## FeCo₂S₄ in I4₁/amd, #141, neutral iron antisite on the cobalt site, 28 atoms per supercell
HSE06 results
D(E) averaged from about 0.4 eV below to about 0.4 eV above E_F: 0.372 states/eV per atom

## Ag₆NiF₈ in R3̄, #148, neutral helium in an interstitial position, 30 atoms per supercell
OFR2 results
D(E) averaged from about 0.4 eV below to about 0.4 eV above E_F: 0.333 states/eV per atom
spin polarization near the Fermi level: -36.19 %
total magnetization of the cell: 4.014 μB
largest atomic spin magnetic moment: 1.661 μB

## Nb₆FeSn₂ in P31m, #157, substitutional lead on the tin site, 1/6 substitution
AM05 results
D(E) averaged from about 0.4 eV below to about 0.4 eV above E_F: 0.818 states/eV per atom

## Ge₂Si₃C₃ in Pm, #6, substitutional aluminum on the carbon site (site 1 of 3), 1/12 substitution
HISS results
D(E) averaged from about 0.4 eV below to about 0.4 eV above E_F: 0.057 states/eV per atom

## Rh₅Pt₇ in C2/m, #12, substitutional palladium on the platinum site (next to 6 Pt and 6 Rh), 1/21 substitution
r2SCAN results
D(E) averaged from about 0.4 eV below to about 0.4 eV above E_F: 1.536 states/eV per atom

## Ba₃Ge₂Te₆ in I4/mmm, #139, neutral missing tellurium atom (6-fold site), 33 atoms per supercell
PBEsol results
D(E) averaged from about 0.4 eV below to about 0.4 eV above E_F: 0.203 states/eV per atom

## CaRhN in P4/mmm, #123, substitutional fluorine on the nitrogen site, 1/8 substitution
r2SCAN+rVV10 results
D(E) averaged from about 0.4 eV below to about 0.4 eV above E_F: 0.482 states/eV per atom

## Ti₅C₄N in R3̄m, #166, substitutional chlorine on the carbon site (site 2 of 2), 1/16 substitution
TM results
D(E) averaged from about 0.4 eV below to about 0.4 eV above E_F: 0.271 states/eV per atom

## PdGa₅ in I4/mcm, #140, substitutional nickel on the palladium site, 1/4 substitution
r2SCAN+rVV10 results
remark: doubtful
D(E) averaged from about 0.4 eV below to about 0.4 eV above E_F: 0.222 states/eV per atom

## Nb₃Au₂ in I4/mmm, #139
HSE12s results
D(E) averaged from about 0.4 eV below to about 0.4 eV above E_F: 0.516 states/eV per atom

## LiIrPb₂O₆ in R3, #146, substitutional indium on the lead site (site 2 of 2), 1/8 substitution
HSE06 results
D(E) averaged from about 0.4 eV below to about 0.4 eV above E_F: 0.337 states/eV per atom

## Ca₈PdAu₅ in I4̄, #82, neutral nitrogen in an interstitial position, 28 atoms per supercell
r2SCAN results
D(E) averaged from about 0.4 eV below to about 0.4 eV above E_F: 0.498 states/eV per atom